Calculated properties

[r2SCAN+rVV10] OH-terminated wz-CoO(0001), 5.7 bridge-bonded OH per nm², a model for cobalt's native oxide, reaction Ru(cymene)(chd) → Ru(cymene)* + chd (Ru(cymene)(chd) = (1,3-cyclohexadiene)(p-cymene)ruthenium), 1.40 nm² cell: Ru–O bond length of the newly formed bond in the product = 2.16 Å
[r2SCAN+rVV10] hydroxyl-covered (-111) face of monoclinic-phase HfO2 with 2.3 singly coordinated and 2.3 bridging OH species per nm², reaction Ru(dmbd)(CO)3 → Ru(dmbd)(CO)2* + CO (Ru(dmbd)(CO)3 = tricarbonyl(2,3-dimethylbutadiene)ruthenium), 1.31 nm² cell: Ru–O bond length of the newly formed bond in the product = 2.26 Å